Computed values

| Compound | Space group | System | Theory | Lattice constant a [Å] | Lattice constant c [Å] | Density [g/cm³] | Mean distance to the nearest neighbour [Å] | Shortest distance from O to its first shell of neighbours [Å] | Longest distance from O to its first shell of neighbours [Å] | experiment |
|---|---|---|---|---|---|---|---|---|---|---|
| COS | R3m | pressure: 1.5 GPa | HSE06+D3 | 5.907 | 5.697 | 1.738 | 1.289 | 1.161 | 1.161 | COS (F0_2, R3m) at ambient pressure: a = 6.21, c = 5.87 Å (below 135 K) |